Relaxed structures from a DFT study of the gas-phase protolysis TaBr5 + (CH3)2NNH2 → Ta(CH3N(CH3)NH)Br4 + HBr

They can include metastable forms and fragments. Learned potentials proposed many of the starting structures.

A free molecule (4 Br, 2 C, 7 H, 2 N and 1 Ta atoms, singlet), relaxed in ωB97X-D3(BJ):
16
pbc="F F F"
Ta -1.594 -0.038 0.737
Br -2.973 -0.073 -1.336
Br -3.176 1.636 1.617
Br -1.401 -2.524 0.42
Br -0.94 -0.482 3.099
C 1.602 -0.312 0.577
H 1.782 -1.384 0.417
H 1.43 -0.132 1.643
H 2.47 0.271 0.225
N 0.403 0.074 -0.183
C 0.583 -0.072 -1.636
H 1.468 0.5 -1.961
H 0.721 -1.138 -1.862
H -0.314 0.291 -2.149
N -0.246 1.237 0.242
H 0.185 2.146 0.149

The reactants' complex (5 Br, 2 C, 8 H, 2 N and 1 Ta atoms, singlet), relaxed in ωB97X-D3(BJ):
18
pbc="F F F"
Ta 2.001 -0.402 1.227
Br 1.288 1.746 2.239
Br 2.09 -2.53 -0.051
Br 0.739 -1.602 3.027
Br 4.143 -0.592 2.311
Br 2.739 0.783 -0.787
C -1.794 -0.57 -1.328
H -1.64 -1.658 -1.395
H -2.045 -0.2 -2.331
H -2.647 -0.363 -0.648
N -0.56 0.073 -0.891
C -0.705 1.521 -0.826
H -1.506 1.827 -0.12
H 0.238 1.983 -0.513
H -0.959 1.886 -1.83
N -0.2 -0.423 0.403
H -0.358 -1.428 0.386
H -0.824 -0.05 1.127
